amorphous Al2O3 with 7.2 OH per nm², reaction O-H* + MoCl5 → O-MoCl4* + HCl at a full inhibitor layer of phenol (bound by phenol + OH* → C6H5O* + H2O; 3.6 per nm²), 1.11 nm² cell, gas at 10 Pa; transition-state theory on rev-vdW-DF2//r2SCAN+rVV10 (remark: not checked against measurements; from a constrained structure, not a true saddle; one patch of a glass that a learned potential made; the slab has a lower form; with estimated vibrations); log10 of the net rate per site in s⁻¹ at 250 °C, for this reaction in the absence of competing ones -18.9; log10 of the net rate per site in s⁻¹ at 400 °C, for this reaction in the absence of competing ones -15.2; log10 of the net rate per site in s⁻¹ at 550 °C, for this reaction in the absence of competing ones -12.9
dimolybdenum nitride [I4_1/amd], Ta in solid solution, chemical-potential range limited by precipitation of the pure elements or by vacancies forming spontaneously, without other compounds as competing phases; r²SCAN (remark: not checked against measurements; the host's order may not be its lowest; the perfect host can distort, which makes this less sure; the whole cell distorts, so it may depend on the cell's size; a lower, rearranged form of the interstitial may be missing; this route is in doubt); activation energy for interstitial diffusion at equilibrium under Mo-rich conditions, referenced to the most stable site 8.62 eV; activation energy for interstitial diffusion at equilibrium under N-rich conditions, referenced to the most stable site 8.64 eV
rhombohedral barium titanate, F at an interstitial site; r²SCAN; distance between F and its nearest neighbor Ti in the +1 charge state 2.08 Å; distance between F and its nearest neighbor O in the -1 charge state 2.11 Å
adsorbed Co(CH3CH(CH2)NC(CH3)NCH(CH3)CH3) on Co(0001); RPBE//rev-vdW-DF2 (remark: the same calculation in rev-vdW-DF2 missed its lab check); formation energy (reference phases: Co(s), CH4(g), NH3(g), H2(g)) 10.43 eV